First-principles data

At the GGA-PBE level, ScZrGa2 (space group I4_1md) shows an energy of formation of -0.60 eV/atom.
According to GGA-PBE, sodium cuprate(III) (space group C2/m) has an energy of formation of -0.98 eV/atom.
According to r2SCAN+rVV10, AgCuS4 (space group P2/m) has an energy of formation of -0.13 eV/atom.
According to r²SCAN, Th6PdSi2 (space group I4/mcm) has an energy of formation of -0.49 eV/atom.